Simulation summary

Ta at the Σ19 (116)[1-10] symmetric tilt grain boundary in bcc Mo, one solute atom per 0.61 nm²
functional: PBEsol
remark: the same calculation in r2SCAN missed its lab check
segregation energy from a substitutional site in bulk Mo (negative if bound) (most stable site): -0.25 eV